Calculated properties

Ba4SbICl4 (space group Cm), +0.5% uniaxial strain along [010] by r2SCAN meta-GGA -> static dielectric constant κ 9.3
Mg<sub>2</sub>O<sub>6</sub>SrTe (space group R-3) by r2SCAN meta-GGA -> static dielectric constant κ 11.3